Q: What does LDA give for a two-dimensional structure of NbS2 (remark: doubtful: it includes the strain energy of another functional's geometry)?
A: The E_form is -1.2 eV/atom.

Q: What does optB88-vdW give for a sheet of ZrS2 (two layers, parallel, S over S)?
A: The E_vac − E_CBM is 5.7 eV.

Task: estimate the PBE result for ordered Mg0.5Zn0.5S (P3m1, #156) (remark: doubtful: it includes the strain energy of another functional's geometry).
Answer: E_form -1.1 eV/atom

Task: estimate the PBEsol result for ScAlO3 (Pm-3m, #221).
Answer: E_form -3.0 eV/atom

Q: What does PET-OMat-S (machine-learned potential) give for In4Ga2Sb3As3 (Pmn2_1, #31) ((2,2) superlattice)?
A: The bulk elastic modulus is 44 GPa.

Task: estimate the MACE-MPA-0 (machine-learned potential) result for ordered Ta0.5Nb1.5CN (Pmm2, #25) ((1,1) superlattice).
Answer: bulk elastic modulus 330 GPa

Q: What does PBEsol give for TaWMo2As4 (Pmm2) (remark: doubtful: it includes the strain energy of another functional's geometry)?
A: The E_form is -0.3 eV/atom.

Task: estimate the PBE result for CoAg (P-6m2, #187).
Answer: E_form 0.4 eV/atom

Task: estimate the RPBE result for FeCoB2 (Pmn21).
Answer: net spin moment 0.3 μ_B/atom

Q: What does PBEsol give for a two-dimensional structure of VS2 (double layer, interlayer rotation 180°, S at the V top site)?
A: The net spin moment is 0.2 μ_B/atom.

Task: estimate the r2SCAN result for MoGeSi (Cmmm).
Answer: cell volume per atom 14 A^3/atom

Q: What does PET-OMat-S (machine-learned potential) give for ordered LiAg2Sn0.5Ge0.5 (P4/nmm, #129) ((2,2) superlattice)?
A: The E_form is -0.2 eV/atom.